Calculated properties

TiTaNiAu in P4mm by r²SCAN => resistivity times mean free path, ρλ (in the basal plane) 10.84 10⁻¹⁶ Ω m², resistivity times mean free path, ρλ (along c) 22.14 10⁻¹⁶ Ω m²
WPdSi$_2$ in P4/mmm by r²SCAN => resistivity times mean free path, ρλ (in the basal plane) 9.819 10⁻¹⁶ Ω m², resistivity times mean free path, ρλ (along c) 22.04 10⁻¹⁶ Ω m²
TiAg$_2$Sb in P4/mmm, on the lattice of TiCu2Sb by GGA-PBEsol => resistivity times mean free path, ρλ (in the basal plane) 11.39 10⁻¹⁶ Ω m², resistivity times mean free path, ρλ (along c) 20.44 10⁻¹⁶ Ω m²
LaAg$_2$Al$_2$ in I4/mmm by GGA-PBEsol => resistivity times mean free path, ρλ (in the basal plane) 13.29 10⁻¹⁶ Ω m², resistivity times mean free path, ρλ (along c) 9.524 10⁻¹⁶ Ω m², Poisson's ratio (Hill average) 0.337, longitudinal speed of sound in a polycrystal 4.399 km/s, transverse speed of sound in a polycrystal 2.182 km/s, elastic Debye temperature 264.7 K
CaPtN in P4/mmm by r2SCAN+D3(BJ)-ATM+SOC => resistivity times mean free path, ρλ (in the basal plane) 147.8 10⁻¹⁶ Ω m², resistivity times mean free path, ρλ (along c) 4.291 10⁻¹⁶ Ω m²
AgLaRu$_2$Ge$_2$ in P4mm by GGA-PBEsol => resistivity times mean free path, ρλ (in the basal plane) 28.34 10⁻¹⁶ Ω m², resistivity times mean free path, ρλ (along c) 67.58 10⁻¹⁶ Ω m², Poisson's ratio (Hill average) 0.384
TaRh$_2$Ga in P4/mmm, on the lattice of VRh2Ga by r²SCAN => resistivity times mean free path, ρλ (in the basal plane) 8.224 10⁻¹⁶ Ω m², resistivity times mean free path, ρλ (along c) 9.689 10⁻¹⁶ Ω m²
NiAu$_2$Zn in I$\bar{4}$m2 by GGA-PBEsol => resistivity times mean free path, ρλ (in the basal plane) 14.07 10⁻¹⁶ Ω m², resistivity times mean free path, ρλ (along c) 6.958 10⁻¹⁶ Ω m²
TaAg$_2$In in P4mm, on the lattice of ZrAg2In by r²SCAN => resistivity times mean free path, ρλ (in the basal plane) 12.87 10⁻¹⁶ Ω m², resistivity times mean free path, ρλ (along c) 16.81 10⁻¹⁶ Ω m²
Ti$_2$TaLi in P4/mmm by GGA-PBEsol => resistivity times mean free path, ρλ (in the basal plane) 8.457 10⁻¹⁶ Ω m², resistivity times mean free path, ρλ (along c) 14.25 10⁻¹⁶ Ω m²
V$_2$Zn$_2$C in R$\bar{3}$m by GGA-PBEsol => resistivity times mean free path, ρλ (in the basal plane) 14.54 10⁻¹⁶ Ω m², resistivity times mean free path, ρλ (along c) 16.48 10⁻¹⁶ Ω m², Poisson's ratio (Hill average) 0.331, longitudinal speed of sound in a polycrystal 5.576 km/s, transverse speed of sound in a polycrystal 2.802 km/s, elastic Debye temperature 406.8 K
MgZrRuAg in P4mm by r²SCAN => resistivity times mean free path, ρλ (in the basal plane) 19.76 10⁻¹⁶ Ω m², resistivity times mean free path, ρλ (along c) 11.12 10⁻¹⁶ Ω m²
Ba$_2$ZnIn in P4/mmm by r²SCAN => resistivity times mean free path, ρλ (in the basal plane) 33.06 10⁻¹⁶ Ω m², resistivity times mean free path, ρλ (along c) 14.58 10⁻¹⁶ Ω m²
NbWC in P3m1 by BEEF-vdW => resistivity times mean free path, ρλ (in the basal plane) 11.42 10⁻¹⁶ Ω m², resistivity times mean free path, ρλ (along c) 9.572 10⁻¹⁶ Ω m²
CaLa2GeO in P4/mmm by GGA-PBEsol => resistivity times mean free path, ρλ (in the basal plane) 13.05 10⁻¹⁶ Ω m², resistivity times mean free path, ρλ (along c) 13.18 10⁻¹⁶ Ω m², Poisson's ratio (Hill average) 0.292, longitudinal speed of sound in a polycrystal 4.524 km/s, transverse speed of sound in a polycrystal 2.453 km/s, elastic Debye temperature 288.0 K
SrCuZnGa in R3m by GGA-PBEsol => resistivity times mean free path, ρλ (in the basal plane) 10.45 10⁻¹⁶ Ω m², Poisson's ratio (Hill average) 0.293, longitudinal speed of sound in a polycrystal 3.986 km/s, transverse speed of sound in a polycrystal 2.158 km/s, elastic Debye temperature 258.6 K
LaLiAuAg in R3m, on the lattice of LaPdAuAg by GGA-PBEsol => resistivity times mean free path, ρλ (in the basal plane) 17.29 10⁻¹⁶ Ω m²
WTaSi$_2$ in P$\bar{6}$m2 by r²SCAN => resistivity times mean free path, ρλ (in the basal plane) 10.27 10⁻¹⁶ Ω m², resistivity times mean free path, ρλ (along c) 16.20 10⁻¹⁶ Ω m²
YNiAs in P-6m2 by r²SCAN => resistivity times mean free path, ρλ (in the basal plane) 16.73 10⁻¹⁶ Ω m², resistivity times mean free path, ρλ (along c) 15.95 10⁻¹⁶ Ω m²
gold in Fm$\bar{3}$m, +3% uniaxial strain along [001], other dimensions held by r2SCAN+SOC => resistivity times mean free path, ρλ (in the basal plane) 8.670 10⁻¹⁶ Ω m², resistivity times mean free path, ρλ (along c) 8.582 10⁻¹⁶ Ω m², energy relative to the unstrained cell 7.077 meV/atom, uniaxial stress, positive in tension 4.657 GPa
Ag in Fm-3m, +1.6% uniaxial strain along [111], other dimensions held by AM05 => resistivity times mean free path, ρλ (in the basal plane) 8.425 10⁻¹⁶ Ω m², resistivity times mean free path, ρλ (along c) 8.522 10⁻¹⁶ Ω m², energy relative to the unstrained cell 2.117 meV/atom, uniaxial stress, positive in tension 2.906 GPa
SrAgIrGe$_2$ in I$\bar{4}$m2 by GGA-PBEsol => resistivity times mean free path, ρλ (in the basal plane) 13.33 10⁻¹⁶ Ω m², resistivity times mean free path, ρλ (along c) 14.79 10⁻¹⁶ Ω m², Poisson's ratio (Hill average) 0.331, longitudinal speed of sound in a polycrystal 3.885 km/s, transverse speed of sound in a polycrystal 1.952 km/s, elastic Debye temperature 241.5 K
MgPtNiZn in I$\bar{4}$m2 by r²SCAN => resistivity times mean free path, ρλ (in the basal plane) 13.93 10⁻¹⁶ Ω m², resistivity times mean free path, ρλ (along c) 7.476 10⁻¹⁶ Ω m²
ordered NiGa$_{0.5}$Al$_{0.5}$ in P4/mmm by r²SCAN => resistivity times mean free path, ρλ (in the basal plane) 7.172 10⁻¹⁶ Ω m², resistivity times mean free path, ρλ (along c) 7.667 10⁻¹⁶ Ω m², energy relative to the Fm-3m structure -0.86 meV/atom